orthorhombic ZnSnN2 (space group Pna21), (010) surface, 10.1 Å film | LAK | ionization potential: 5.6 eV
ordered NaBr0.2I0.8 (space group No. 139), (110) surface plane, 12.7 Å thick layer | r2SCAN | ionization potential: 6.3 eV
KCd2Zn2As3 (space group No. 166), (11-20) surface plane, 10.5 Å thick layer | SG4 | ionization potential: 3.9 eV
barite-type barium chromate(VI), (100) surface plane, 4.5 Å thick layer | HSE06 | ionization potential: 7.7 eV
Mg2ZnN2 (space group No. 139), (110) surface plane, 11.1 Å thick layer | r2SCAN | ionization potential: 4.5 eV
Ga2TeS, sheet | r2SCAN (remark: doubtful) | ionization potential: 5.1 eV
strontium digermanide (SrGe2) (space group No. 166), (11-20) surface plane, 8.2 Å thick layer | HSE06 | ionization potential: 3.2 eV
HgAsP (space group P3m1), (11-20) surface, 7.0 Å film | HSE06 (remark: doubtful: this k-mesh is coarse for a metal) | ionization potential: 4.9 eV
Mg2MnCl6, neutral Mg-on-Cl antisite (next to 2 Mg and 1 Mn) in a sheet, 27-atom cell | LDA (remark: doubtful) | ionization potential: 4.7 eV
disodium peroxide (NaO) (space group No. 194), (11-20) surface plane, 7.4 Å thick layer | r2SCAN+D4 | ionization potential: 3.1 eV
YGaF6 (space group No. 225), (001) surface plane, 16.2 Å thick layer | mBEEF | ionization potential: 9.4 eV
β-tellurium(VI) oxide, (10-10) surface plane, 7.2 Å thick layer | PBEsol | ionization potential: 8.3 eV
iridium(III) fluoride (IrF3) (space group No. 167), (11-20) surface plane, 12.4 Å thick layer | HSE06 | ionization potential: 7.8 eV
KFeAgF6 (space group No. 5), (100) surface plane, 8.8 Å thick layer | HSE06 | ionization potential: 8.8 eV
Mg2GeSiO6 (space group No. 14), (010) surface plane, 7.6 Å thick layer | MS0 | ionization potential: 6.5 eV
Hg2Zn3Se2Te3 (space group No. 160), (11-20) surface plane, 4.3 Å thick layer | HSE06 | ionization potential: 5.9 eV